the gas-phase reaction In(iPr)3 → InH(iPr)2 + propene was studied in PBE0-D3(BJ) (remark: not checked against measurements), where its enthalpy of reaction at 298 K equals 90.2 kJ mol⁻¹ and its ΔS of reaction at T = 298 K and p = 1 bar equals 169 J/(mol K).